Calculations on V3AlC2 (No. 194) with DFT-r2SCAN yield a calculated E_gap of 0.00 eV.

In experiments on ZnS (phase not stated), the ionisation energy is 7.6 eV. Calculations on a ZnS(10-10) slab (No. 186) (terminated by Zn7S7 over Zn6S6, from the bulk band edges) with DFT-r2SCAN yield an ionization potential (IP) of 6.61 eV.

With r2SCAN with HSE06 band edges, we obtain for an antimony-on-tellurium substitution (Sb_Te) in ScAlTeO6 (No. 163) (at the defect's most favorable μ limit) (remark: further charges may be stable) an E_form (E_F at midgap) of 0.46 eV.

Calculations on a Ti2In5(100) slab (No. 127) (terminated by half a layer of In over In and Ti) with DFT-r2SCAN yield a displacement of surface indium atoms away from the middle of the slab of 0.12 Å.

With DFT-r2SCAN, we obtain for a Mg2Ge2As3P(30-1) slab (No. 5) (terminated by Mg2Ge2As3P over Mg2Ge2As3P, from the bulk band edges) an ionization potential (IP) of 5.34 eV.

With r2SCAN+U+rVV10, we obtain for TiOBr (Pmmn) an overall nucleus-to-nucleus thickness of the 2D sheet of 5.61 Å, a layer strain upon isolation from the bulk of 0.0 %, a bulk interlayer spacing of 8.50 Å and a minimum interatomic separation between neighbouring layers of 3.88 Å.

Calculations on an Y4Hf3O12(01-1) slab (No. 2) (terminated by 2 O over O, from the bulk band edges) with DFT-r2SCAN yield a conduction band minimum below the vacuum level of 1.75 eV.

With DFT-HSE06, we obtain for a La3MgAlS7(10-10) slab (No. 173) (terminated by half a layer of Mg over S, from the bulk band edges) an ionization potential (IP) of 5.43 eV.